Simulation summary

crystal & space group & case & method & remark & result \\
\hline
α-cristobalite SiO$_{2}$(101) slab bearing 4.9 single silanols (≡Si-OH) per square nanometer of surface & - & band of the O-H stretch of OH bonded to Si (one mode per cell) at the reacting site after the step O-SiMe3* + AlCl3 → O-AlCl2* + SiMe3Cl (earlier: SiMe3(NMe2) binds at O-H and loses NMe2 as HNMe2), in-plane cell area of 1.6 nm² & rev-vdW-DF2 & the product may have lower forms & d$_{avg}$ of the bonds involved in the stretching mode 0.974 angstrom \\
hafnium oxide & Pca2$_{1}$, No. 29 & Mg$_{\mathrm{Hf}}$-N$_{\mathrm{O}}$ complex, charge +3, at a 3-fold site of O, C1 symmetry, atom: the defect's N, with 2 O, 1 Hf and 1 Mg as neighbours & r2SCAN & - & Einstein wavenumber ν̃_E in the stiffest direction with the remaining atoms held fixed 1036 cm-1; single-atom vibrational frequency along the axis of intermediate stiffness with all other atoms frozen 993 cm-1; Einstein wavenumber along the softest principal axis (all other atoms fixed) 438 cm-1 \\